DFT results

When a sheet of VReS4 (-1% biaxial strain in its plane) is calculated with AM05, the harmonic mean of the directional hole effective masses is 1.528 m0, the ΔE vs. the undeformed cell is 2.886 meV per atom and the avg. in-plane σ2D (tension > 0) is -1.733 N/m. When In4AlGaSe3S3 [Cm] is calculated with DFT-LDA, the harmonic mean of the directional hole effective masses is 0.380 m0. When SrPbZr2O6 [I-42m] (-3% biaxial strain in the (001) plane) is calculated with mBJ (remark: doubtful), the harmonic mean of the directional hole effective masses is 1.082 m0. We ran PBEsol+D3(BJ) on MgCdHgTe3 [P3m1] and found that its harmonic mean of the directional hole effective masses is 0.108 m0, its polycrystalline shear modulus in the Voigt-Reuss-Hill approximation is 12.56 GPa, its VRH Young's modulus is 34.42 GPa, its C11 is 66.46 GPa and its C12 is 36.79 GPa. When YAl2N3 [Cmc21] (ε = +2% along [010], all other strain components zero) is calculated with GGA-PBEsol, the harmonic mean of the directional hole effective masses is 1.388 m0, the ΔE vs. the undeformed cell is 3.817 meV per atom and the stress along the uniaxial loading direction (positive for tension) is 5.072 GPa. When Ba4SrZr5O15 [Cmmm] is calculated with r²SCAN (remark: doubtful), the harmonic mean of the directional hole effective masses is 1.300 m0. When cubic double perovskite lead scandium tantalate is calculated with r²SCAN (remark: doubtful), the harmonic mean of the directional hole effective masses is 0.782 m0. When BaAu2O4 [I41/a] is calculated with PW91 (remark: doubtful), the harmonic mean of the directional hole effective masses is 2.370 m0. When BaCaZr2O6 [Pmm2] is calculated with r²SCAN (remark: doubtful), the harmonic mean of the directional hole effective masses is 1.803 m0. When V2Mo2O11 [R-3m] (-1% uniaxial strain parallel to [0001]) is calculated with PBE+D3(BJ) (remark: doubtful), the harmonic mean of the directional hole effective masses is 2.111 m0. When Ga2AlInO6 [R3] is calculated with r²SCAN (remark: doubtful), the harmonic mean of the directional hole effective masses is 1.544 m0. We ran DFT-LDA on MgZnHf2O6 [R3] (remark: doubtful) and found that its harmonic mean of the directional hole effective masses is 2.255 m0.